First-principles data

According to binary-encounter-Bethe (BEB) theory on G0W0 levels//ωB97X-D3(BJ), gaseous Fe(CO)4(SMe2) (name: tetracarbonyl(dimethyl sulfide)iron) (remark: not checked against measurements) has a 8 eV total electron ionisation (EI) cross-section of 0.102 Å², a 10 eV total electron ionisation (EI) cross-section of 0.675 Å², a 12 eV total electron ionisation (EI) cross-section of 1.46 Å², a 15 eV total electron ionisation (EI) cross-section of 2.86 Å², a 20 eV total electron ionisation (EI) cross-section of 7.66 Å² and a 30 eV total electron ionisation (EI) cross-section of 15.7 Å².
At the LAK on r2SCAN geometries level, an O atom (bonded to 3 Ga; 3.36 Å from the defect) at interstitial H (charge -1; as a hydroxyl; nearest metals Zn at 2.3 Å, Ga at 2.3 Å, Ga at 2.4 Å, Ga at 2.7 Å and Ga at 3.0 Å) in a-GaZnO (Ga:Zn = 5:1) (remark: such values missed their lab check; a learned potential made the glass; metals trap two of the electrons; includes a lasting rearrangement of the glass) shows a ¹⁷O quadrupolar coupling constant C_Q of 5.09 MHz.
At the r²SCAN level, the vacancy-Y pair (V(F)–Y(Ca)) in alpha-calcium fluoride (in its lowest form at each charge) (remark: not checked against measurements) shows a relaxation volume ΔV_rel of the 0 charge state of 3.1 Å^3, a slope of the defect formation energy versus biaxial strain in the (001) plane (tensile positive) for charge state 0 of -25 meV/%, a dE_f/dε for uniaxial stress ∥ [110] (ε > 0 in tension, q = 0, min. over orientations) of -9 meV/% and a dE_f/dε for uniaxial stress ∥ [110] (ε > 0 in tension, q = 0, max. over orientations) of -3 meV/%.
At the harmonic transition-state theory on rev-vdW-DF2 level, the reaction Al(hfac)I2* → Al(hfac)I* + I* on Al/Cu-terminated θ-CuAl2(101) (hfac: hexafluoroacetylacetonate) (remark: this method missed its lab check on barriers) shows a log10 of the forward rate constant in s⁻¹ at 200 °C of 10.9, a log10 of the forward rate constant in s⁻¹ at 300 °C of 11.1, a log10 of the forward rate constant in s⁻¹ at 400 °C of 11.3, a log10 of the reverse rate constant in s⁻¹ at 300 °C, per site at unit coverages of 5.2 and a log10 of the reaction probability per gas-surface collision at 300 °C of 0.0.